Task: estimate the r2SCAN result for Pt on Al's site in GaAl3P4 [P-43m] (an ordered alloy) (remark: this charge state isn't settled).
Answer: minimum Pt–P interatomic distance in charge state +1 2.33 angstrom, off-center distance of the Pt dopant, charge state +1 0.08 angstrom, minimum Pt–P interatomic distance in charge state 0 2.33 angstrom, off-center distance of the Pt dopant, charge state 0 0.15 angstrom, minimum Pt–P interatomic distance in charge state -1 2.35 angstrom and off-center distance of the Pt dopant, charge state -1 0.12 angstrom

Q: What does HSE06 give for interstitial Pt in zinc-blende AlP [F-43m]?
A: The minimum Pt–P interatomic distance in charge state +2 is 2.17 angstrom and the minimum Pt–P interatomic distance in charge state +1 is 2.32 angstrom.

Task: estimate the HSE06 result for the point defect Pt_i in ordered In0.25Al0.75P [P-43m] (ordered alloy).
Answer: minimum Pt–P interatomic distance in charge state +2 2.15 angstrom, minimum Pt–P interatomic distance in charge state +1 2.22 angstrom and minimum Pt–P interatomic distance in charge state 0 2.31 angstrom